DFT results

With r2SCAN+rVV10, we obtain for SiMe3Cl adsorbed on amorphous SiO2 with 2.1 OSiMe3 and 2.1 OH per nm² (coverage 0.69 per nm², intact) (remark: one small patch, and a learned potential made the glass) an E_def(surface) of 0.16 eV, a deformation energy of the adsorbate of 0.02 eV, an adsorbate-surface interaction energy E_int at the adsorbed geometry of -0.72 eV and a ΔE_c,nl on adsorption (nonlocal dispersion term) of -0.41 eV.
Calculations on MeNH2 adsorbed on amorphous Al2O3 with 7.2 OH per nm² (coverage 0.90 per nm², intact) with r2SCAN+rVV10 (remark: one small patch, and a learned potential made the glass; the surface is metastable, as it has a lower form) yield an E_def(surface) of 0.46 eV, a deformation energy of the adsorbate of 0.02 eV, an adsorbate-surface interaction energy E_int at the adsorbed geometry of -1.92 eV and a ΔE_c,nl on adsorption (nonlocal dispersion term) of -0.20 eV.
With r2SCAN+rVV10, we obtain for 2,2,6,6-tetramethyl-3,5-heptanedione (enol) adsorbed on Si(100)-(2×1), with one OH and one H on each dimer, and every OH on the same side of the row (coverage 0.42 per nm², intact) an E_def(surface) of 0.07 eV, a deformation energy of the adsorbate of 0.02 eV, an adsorbate-surface interaction energy E_int at the adsorbed geometry of -0.93 eV and a ΔE_c,nl on adsorption (nonlocal dispersion term) of -0.45 eV.
With r2SCAN+rVV10, we obtain for Ti(OiPr)4 adsorbed on fluorinated monoclinic HfO2(-111), with 18.3 F per nm² (coverage 0.57 per nm², intact) (remark: the surface is metastable, as it has a lower form; a bond of the surface opens) an E_def(surface) of 1.95 eV, a deformation energy of the adsorbate of 0.84 eV, an adsorbate-surface interaction energy E_int at the adsorbed geometry of -5.48 eV and a ΔE_c,nl on adsorption (nonlocal dispersion term) of -1.22 eV.